DFT results

Hg_Zr in monoclinic ZrO₂ (charge -1, spin 1/2, about C1 symmetry, nucleus: Zr with 7 O at 2.01 to 2.33 Å, 4.67 Å from the atom with the most spin) was studied in DD-PBE0 on HSE06 geometries (remark: this charge is never the stable one; the isotropic part lacks core polarization), where its axial ⁹¹Zr hyperfine coupling b (A∥ = a + 2b) equals -2.82 MHz.